B19′ NiTi / r²SCAN / DOS within ~0.2 eV of E_F 0.502 states/eV per atom / mean carrier speed at the Fermi energy 2.706 10⁵ m/s
MnFe2Ni3 [P4/mmm], (101) surface, 7.2 Å film / r²SCAN / DOS within ~0.2 eV of E_F 0.565 states/eV per atom / spin polarization near E_F -45.51 % / largest local spin magnetic moment μ_spin 3.768 μ_B
HfW3C4 [C2/m], (010) surface, 7.8 Å film / PBEsol / DOS within ~0.2 eV of E_F 0.490 states/eV per atom
PdNi2Sn4 [#166], (0001) face, slab thickness = 8.9 Å / AM05 / DOS within ~0.2 eV of E_F 0.550 states/eV per atom
MgNi4P2 [R-3m], (11-20) surface, 7.5 Å film / HSE06 / DOS within ~0.2 eV of E_F 0.431 states/eV per atom
Nb2Ru [#164] / r²SCAN / DOS within ~0.2 eV of E_F 0.433 states/eV per atom
Pt4Ag5 [#139] / r²SCAN / DOS within ~0.2 eV of E_F 0.535 states/eV per atom
VRh3 [#221], (311) face, slab thickness = 5.7 Å / r2SCAN+D3(BJ) / DOS within ~0.2 eV of E_F 1.023 states/eV per atom
Ti3Ni [Cmcm] / HSE06 / DOS within ~0.2 eV of E_F 0.507 states/eV per atom
CaAgGe2 [#11] / r²SCAN / DOS within ~0.2 eV of E_F 0.240 states/eV per atom
Ru2Co2NiAl5 [Amm2] / PBEsol / DOS within ~0.2 eV of E_F 0.360 states/eV per atom / isotropic shear modulus μ (Hill approximation) 119.2 GPa / Hill-averaged Young's modulus 297.6 GPa / largest local spin magnetic moment μ_spin 0.095 μ_B / Poisson's ratio (Voigt–Reuss–Hill average) 0.248 / longitudinal acoustic velocity (polycrystalline average) 7.132 km/s
MgLa3Al2 [P4/mmm] / r2SCAN+SOC / DOS within ~0.2 eV of E_F 0.675 states/eV per atom
Sc3Ag2Ga4 [#12], (110) face, slab thickness = 11.8 Å / HSE06 / DOS within ~0.2 eV of E_F 0.294 states/eV per atom
TaPt2Ni [#59] / BLYP / DOS within ~0.2 eV of E_F 0.498 states/eV per atom
Ti4Ni2P3 [#38], (010) face, slab thickness = 16.1 Å / PBEsol / DOS within ~0.2 eV of E_F 0.624 states/eV per atom
AlB2-type zirconium diboride, (10-11) face, slab thickness = 8.6 Å / r²SCAN / DOS within ~0.2 eV of E_F 0.225 states/eV per atom